Computed values

Calculations on Ba-site Cs in orthorhombic BTO (1-in-6 doping, with +1% equibiaxial strain parallel to (001)) with DFT (LDA) yield an a of 3.974 angstrom, a unit cell dimension b of 5.662 angstrom, a unit-cell edge length c of 5.629 angstrom, an average bond length at the dopant site (12 nearest neighbors) of 2.878 angstrom and a ΔV/V (per-atom volumes) of 0.745 %.
With DFT-PBEsol, we obtain for Mo-site Nb in sodium molybdate [Fd-3m] (substituted fraction x = 1/8) a substitution energy E_sub of 1.06 eV.
Calculations on a neutral Se vacancy (site 2 of 3) in WMo3S5Se3 [Cm] (24-atom cell) with HSE06@PBE yield a calculated largest energy gap near the Fermi level of 0.777 eV and a calculated E_gap (HOMO-LUMO) of 0.777 eV.
With PBE+D3(BJ), we obtain for infinite-layer CaCuO2 an electronic DOS in a window of about ±0.4 eV centered on the Fermi energy of 0.177 states/eV per atom.
Calculations on a sheet of MoSTe [Cm] (1 layer) with HSE06@PBE (remark: doubtful) yield an electron affinity (EA) of 3.78 eV.
Calculations on the zinc blende tin carbide (1 1 0) surface (H-terminated 7.1 Å slab) with PBE0@PBE yield a valence band maximum below the vacuum level of 5.37 eV.
With PBE+D3(BJ), we obtain for Te-site Br (3-fold site) in a sheet of bismuth(III) telluride (with 16.7% bromine) (remark: doubtful) an electron work function of 4.15 eV.
Calculations on an ultrathin sheet of ordered WS1.5Se0.5 [Cm] (layer count 3) with DFT (LDA) yield a hole effective mass (harmonic mean over directions) of 0.776 m₀.
Calculations on ordered Al0.5In0.5N [Cm] with DFT-PBE yield a volumetric mass density of 5.398 g/cm^3, a mean NN distance of 1.970 angstrom, an a of 5.807 angstrom, a unit cell dimension b of 10.02 angstrom, a unit-cell edge length c of 5.387 angstrom and a lattice parameter β (conventional cell) of 90.00 degrees.
With PET-OMat-S (machine-learned potential), we obtain for CoNiB2 [P21/m] a Hill-averaged shear modulus GH of 122.2 GPa, a Hill-averaged Young's modulus of 319.0 GPa, a Voigt-Reuss-Hill Poisson ratio ν_VRH of 0.306, a longitudinal sound velocity vl (polycrystalline) of 7.730 km s⁻¹, a transverse sound velocity vt of the polycrystalline aggregate of 4.089 km s⁻¹ and a Debye temperature from elastic constants of 682.9 K.
Calculations on a neutral missing La atom in LaB4C2 [P4/mmm] (28-atom host supercell) with DFT (LDA) yield an electronic DOS in a window of about ±0.4 eV centered on the Fermi energy of 0.246 states/eV per atom.
Calculations on the B33 ZrNi (1 1 0) surface (9.3 Å thin film) with DFT-PBEsol yield an electron work function of 3.02 eV.
Calculations on neutral Cu on the Sn site in Cu3Sn [P63/mmc] (24-atom host supercell, Cu-rich regime) with PET-MAD-S 1.6 (machine-learned potential) yield an E_form of 0.41 eV.
Calculations on an ultrathin sheet of 1T-platinum diselenide (layer count 3) with LDA+SOC (remark: doubtful) yield an electronic DOS in a window of about ±0.2 eV centered on the Fermi energy of 0.202 states/eV per atom.
With DFT-PBE, we obtain for the TiTaCo2Si2 (1 0 0) surface [Pmn21] (3.6 Å thin film) (remark: doubtful: it includes the strain energy of another functional's geometry) a surface energy σ of 2.30 J/m².
Calculations on Hf-site Ga in Ba3ZrHf2O9 [P4/mmm] (substituted fraction x = 1/4) with DFT (LDA) (remark: doubtful) yield a total magnetization of the cell of 0.075 Bohr magnetons and a maximum site-projected spin moment of 0.007 Bohr magnetons.
With DFT-r2SCAN, we obtain for the (010) surface of Zr2CSi [Pmc21] (5.0 Å film) a calculated energy gap of 0.00 eV.
Calculations on neutral Al on the Ga site in Cu2AlGaS4 [I-4] (relative to the pure elements, supercell of 32 atoms) with DFT-PBE yield an E_form of -0.94 eV.
Calculations on a neutral missing Mo atom in TaMoS3Te [P3m1] (24-atom host supercell) with rev-vdW-DF2 yield an electronic DOS in a window of about ±0.4 eV centered on the Fermi energy of 0.791 states/eV per atom.
With MACE-MPA-0 (machine-learned potential), we obtain for ordered Sc0.75Al0.25N [Pm-3m] a Hill-averaged shear modulus GH of 159.1 GPa, a Hill-averaged Young's modulus of 383.1 GPa, an E_mix (ref. ScN and AlN, both Fm-3m) of 120.8 meV atom⁻¹, a Voigt-Reuss-Hill Poisson ratio ν_VRH of 0.204, a longitudinal sound velocity vl (polycrystalline) of 10.14 km s⁻¹ and a transverse sound velocity vt of the polycrystalline aggregate of 6.186 km s⁻¹.
Calculations on Fe-site Zn in Bi2FeAlO6 [R3] (substituted fraction x = 1/4) with DFT-PBEsol (remark: not the ground state) yield a calculated largest energy gap near the Fermi level of 0.415 eV and a calculated E_gap (HOMO-LUMO) of 0.000 eV.
Calculations on Hf-site Mo in HfZrCN [R3m] (substituted fraction x = 1/7) with PET-MAD-S 1.6 (machine-learned potential) yield a substitution energy E_sub of 2.64 eV.
Calculations on PdPtSe2S2 [P-1] with DFT-PBE (remark: doubtful: it relaxed to a cell whose proportions differ from the given one's by over 8%) yield a hole effective mass (harmonic mean over directions) of 1.280 m₀ and an E_mix (ref. PdSeS and PtSeS, both P21/c) of -1.130 meV atom⁻¹.
Calculations on AlBN2 [P-4m2] with PET-OMat-S (machine-learned potential) (remark: doubtful: the cell and its end members may not have kept one structure) yield an E_mix (ref. BN and AlN, both F-43m) of 342.0 meV atom⁻¹.
Calculations on CuAu-ordered AlGaN2 [P-4m2] with SevenNet-l3i5+D3(BJ) (machine-learned potential) yield a maximum phonon frequency at Γ (simulation cell) of 723.6 cm-1 and an E_mix (ref. GaN and AlN, both F-43m) of -4.887 meV atom⁻¹.
Calculations on Ge2CO2 [I-4m2] with PBE+D3(BJ) yield an orientationally averaged electronic relative permittivity εr,∞ of 5.010 and a static refractive index n(0) averaged over directions of 2.238.
With SCAN, we obtain for hübnerite (manganese(II) tungstate) a maximum site-projected spin moment of 4.427 Bohr magnetons. Experimentally, it has an ordered moment of 4.42 μB (for Mn).
With DFT (LDA), we obtain for a sheet of WMo2S4Se2 [Cm] (1 layer) an effective mass of electrons of 0.49 m₀.
With DFT-PBEsol, we obtain for Sc2InGaSi4O14 [C2] a hole effective mass (harmonic mean over directions) of 2.323 m₀ and an E_mix (ref. ScInSi2O7 and ScGaSi2O7, both C2) of 6.930 meV atom⁻¹.
With optB88-vdW, we obtain for the tantala (1 1 0) surface [Cmmm] (7.4 Å thin film) a surface energy σ of 0.86 J/m².
Calculations on L12 CuAu3 with DFT-PBE yield a ⟨vF⟩ of 9.629 10⁵ m/s.
Calculations on the neutral Li interstitial in ordered Sc0.6In0.4N [C2/m] (relative to the pure elements, supercell of 30 atoms) with MACE-MPA-0+D3(BJ) (machine-learned potential) yield an E_form of 1.88 eV.